| crystal | symmetry | system | functional | softest optical mode frequency at q = 0 (negative if unstable) [cm^-1] |
|---|---|---|---|---|
| MnAgGe | I4/mmm, no. 139 | - | PET-OMat-S (machine-learned potential) | 41.98 |
| AgNiAl3 | P3m1 | - | DFT-PBE | 119.8 |
| WCrO<sub>6</sub> | P4/mmm, no. 123 | - | MACE-MPA-0 (machine-learned potential) | -456.0 |
| Ba<sub>2</sub>BiTaO<sub>6</sub> | Amm2, no. 38 | input structure: Amm2 (No. 38) | MACE-MPA-0+D3(BJ) (machine-learned potential) | 26.56 |
| zincblende AlP | - | +2.4% equibiaxial strain in (110) | GFN1-xTB (tight binding) | 335.5 |
| BeBi<sub>3</sub>PS<sub>4</sub> | P-43m, no. 215 | - | DFT-PBE | -116.4 |
| In<sub>2</sub>GaAlO<sub>6</sub> | P-6m2, no. 187 | +2% biaxial (0001) strain at constant perpendicular cell length | MACE-MPA-0 (machine-learned potential) | 84.88 |
| Ta3Nb3C2P4 | P-3m1 | - | MACE-MPA-0 (machine-learned potential) | 31.94 |
| TaRuCo<sub>2</sub> | P4/mmm, no. 123 | - | r²SCAN+rVV10 | 146.6 |
| FeMn<sub>2</sub> | P-3m1, no. 164 | - | MEAM (force field) | 67.30 |
| Cu2ScGaO4 | P-3m1 | - | DFT-r2SCAN | 52.60 |
| half-Heusler YPtSb | - | - | SevenNet-0 (machine-learned potential) | 112.9 |